First-principles data

| formula | space group | theory | result |
|---|---|---|---|
| K4Y3InS8 | R-3m, #166 | r2SCAN + SOC | valence spin splitting 0.00 meV; valence spin splitting coefficient α 0.00 eV Å; conduction spin splitting 0.00 meV; conduction spin splitting coefficient α 0.00 eV Å |
| Tl2TiBr6 | Fm-3m, #225 | r2SCAN + SOC | valence spin splitting 0.00 meV; valence spin splitting coefficient α 0.00 eV Å; conduction split off energy 0.012 eV; conduction spin splitting 0.00 meV; conduction spin splitting coefficient α 0.00 eV Å |
| KTaS4 | C2/c, #15 | r2SCAN + SOC | valence spin splitting 0.00 meV; valence spin splitting coefficient α 0.00 eV Å; conduction spin splitting 0.00 meV; conduction spin splitting coefficient α 0.00 eV Å |
| Rb3YSc2Te6 | C2/m | r2SCAN + SOC | valence spin splitting 0.00 meV; valence spin splitting coefficient α 0.00 eV Å; conduction spin splitting 0.00 meV; conduction spin splitting coefficient α 0.00 eV Å |
| AgBi(SO4)2 | R-3, #148 | r2SCAN + SOC | valence spin splitting 0.00 meV; valence spin splitting coefficient α 0.00 eV Å; conduction spin splitting 0.00 meV; conduction spin splitting coefficient α 0.00 eV Å |
| Fr2AcAgCl6 | Fm-3m, #225 | r2SCAN + SOC | valence spin splitting 0.00 meV; valence spin splitting coefficient α 0.00 eV Å; conduction spin splitting 0.00 meV; conduction spin splitting coefficient α 0.00 eV Å |
| C2H2O4 | P21/c | r2SCAN + SOC | valence spin splitting 0.00 meV; valence spin splitting coefficient α 0.00 eV Å; conduction spin splitting 0.00 meV; conduction spin splitting coefficient α 0.00 eV Å |
| PaNH2 | Pmmn, #59 | r2SCAN + SOC | valence spin splitting 0.00 meV; valence spin splitting coefficient α 0.00 eV Å; conduction spin splitting 0.00 meV; conduction spin splitting coefficient α 0.00 eV Å |